First-principles data

Sc6PtZn5 (Cmmm, orthorhombic) / r²SCAN / resistivity × MFP, worst axis 26.4 ×10⁻¹⁶ Ω m²
Y2RuPdAl4 (Amm2, orthorhombic) / r²SCAN / main component Vzz of the EFG tensor at Ru 5.61 ×10²¹ V/m² / EFG asymmetry parameter η at the Ru site 0.29 / magnitude of the Ru quadrupole coupling constant 62.4 MHz / highest-frequency Ru NQR line 18.4 MHz / main component Vzz of the EFG tensor at Pd -4.43 ×10²¹ V/m² / EFG asymmetry parameter η at the Pd site 0.72